Calculated properties

Calculations on W3GeV5 (space group Fmm2) with SevenNet-0 (machine-learned potential) yield a wavenumber of the lowest-lying optical phonon at the Brillouin zone centre (negative if imaginary) of 64.24 cm-1. With PBE, we obtain for GaIn3N4 (space group P-43m) a wavenumber of the lowest-lying optical phonon at the Brillouin zone centre (negative if imaginary) of 109.4 cm-1. With LDA, we obtain for Sn2GeSi (space group P-4m2) (-1.5% biaxial strain in the (001) plane) a wavenumber of the lowest-lying optical phonon at the Brillouin zone centre (negative if imaginary) of 54.61 cm-1. Calculations on In2PAs (space group R-3m) with PET-OMat-S (machine-learned potential) yield a wavenumber of the lowest-lying optical phonon at the Brillouin zone centre (negative if imaginary) of 39.37 cm-1. Calculations on LiIn3 (space group Pm-3m) with LDA yield a wavenumber of the lowest-lying optical phonon at the Brillouin zone centre (negative if imaginary) of 63.14 cm-1. Calculations on SnGe2S3 (space group Immm) with WC yield a wavenumber of the lowest-lying optical phonon at the Brillouin zone centre (negative if imaginary) of -108.4 cm-1. With MACE-MPA-0 (machine-learned potential), we obtain for Pb2Ti2P3Cl3 (space group P-6m2) a wavenumber of the lowest-lying optical phonon at the Brillouin zone centre (negative if imaginary) of -97.31 cm-1. Calculations on SmNd (space group P63/mmc) with MACE-MPA-0 (machine-learned potential) yield a wavenumber of the lowest-lying optical phonon at the Brillouin zone centre (negative if imaginary) of 37.86 cm-1. Calculations on Mn3Fe3Pb2 (space group P-6m2) with PET-OMat-S (machine-learned potential) yield a wavenumber of the lowest-lying optical phonon at the Brillouin zone centre (negative if imaginary) of 75.32 cm-1. Calculations on AlBNP (space group P3m1) with LDA yield a wavenumber of the lowest-lying optical phonon at the Brillouin zone centre (negative if imaginary) of 180.0 cm-1. Calculations on SiO2 (silicon dioxide) (space group I-42d) with r2SCAN+D3(BJ) yield a wavenumber of the lowest-lying optical phonon at the Brillouin zone centre (negative if imaginary) of 154.3 cm-1. Calculations on PtNiSi2 (space group Pmc21) (at p = 15 GPa) with r2SCAN yield a wavenumber of the lowest-lying optical phonon at the Brillouin zone centre (negative if imaginary) of 91.58 cm-1.